Computed values

ωB97X-D3(BJ) run on gaseous WI3, name: tungsten triiodide finished: W–I distance (center to ligand) = 2.557 angstrom, I–W–I valence angle = 120 degrees